Calculated properties

## La<sub>4</sub>Ru<sub>4</sub>Si<sub>3</sub>Ge [I4mm, No. 107]
GGA-PBEsol results
average volume per atom: 21 Å^3/atom

## HfGeS [P4/nmm, No. 129]
r²SCAN results
basal-plane resistivity due to electron-phonon scattering at 300 K: 13.73 micro-ohm cm
ρ<sub>ph</sub>(300 K) along c: 144.9 micro-ohm cm
electron-phonon coupling parameter: 0.164
electron mean free path at 300 K: 17.55 nm

## Ti<sub>2</sub>CuGe [P4/mmm, No. 123], +0.5% isotropic strain within the (001) plane
r²SCAN results
lattice parameter a: 3.959 Å
length of lattice vector c: 3.762 Å
crystal density: 6.532 g/cm3
mean distance to the closest neighbouring atom: 2.731 Å
distance from titanium to the closest atom in its first coordination shell: 2.731 Å
maximum first-shell bond length around titanium: 2.799 Å

## ZrRuRh<sub>2</sub>B [P4/mmm, No. 123]
HSE results
remark: doubtful: it includes the strain energy of another functional's geometry
formation energy from the elements: -0.8 eV atom⁻¹

## TaNb<sub>2</sub>S<sub>6</sub>H<sub>3</sub> [Cm, No. 8]
HSE06+D3(BJ) results
calculated band gap: 2.3 eV

## Cd5Zn3Se4Te4 [R3m]
Stillinger-Weber (force field) results
remark: without LO-TO splitting
highest Γ-point phonon frequency: 300 cm^-1

## MnHgCl<sub>2</sub> [C2/m, No. 12], +2.4% isotropic strain within the (010) plane
GGA-PBEsol results
average volume per atom: 27 Å^3/atom

## SrPdP [I4<sub>1</sub>md, No. 109], uniaxial strain ∥ [100]: -1.5%
HSE12 results
calculated band gap: 0.0 eV